Simulation summary

r²SCAN with semicore states gives an In atom (bonded to 6 O at 2.10 to 2.28 Å) in amorphous InGaZnO₄ with a low mass density of 5.53 g cm⁻³ (non-defective cell, melt-quench realization 8) (remark: such values missed their lab check, which had only other elements; a learned potential made the glass) a C_Q (e²qQ/h) of ¹¹⁵In of -136 MHz.